The (110) surface of Co4Pt4Ni [I4/mmm] (11.2 Å film) was studied in LDA, where its vacuum work function equals 5.47 eV. the (101̄0) hexagonal Ba1 Cu2 In1 surface [P6₃/mmc] (7.8 Å thick film) was studied in r2SCAN, where its vacuum work function equals 2.91 eV. The (110) surface of Ta4VMo [P4/mmm] (9.0 Å film) was studied in PBEsol, where its vacuum work function equals 4.77 eV. the (001) monoclinic Nb1 O4 V1 surface [C2/m] (6.2 Å thick film) was studied in PBEsol+SOC, where its vacuum work function equals 3.97 eV.